Calculated properties

crystal, space group, functional, remark, maximum magnetic moment on an individual atom [μ_B], saturation magnetic polarisation J_s [T], magnitude of the spin polarization at the Fermi level [%], "lowest energy among non-FM spin configurations, referenced to FM [meV per magnetic atom]"
Ti5Fe3, P4/mmm, r2SCAN, the magnetic order is undecided, 0.64, 0.04, 9, 1